Calculated properties

Crystal; Theory; Remark; Work of separation [J/m²]
I41/amd Mo2N(100) on Pnma MgB4(100); r²SCAN+rVV10; this method failed a lab check: work of separation; 2.12